Calculated properties

BaSrCa2Bi2O in I4mm / r2SCAN / volume per atom: 30.3 Å³/atom
In2Ga2Al3Sb7 in R3m / HSE06 / calculated direct gap E_g,dir: 0.700 eV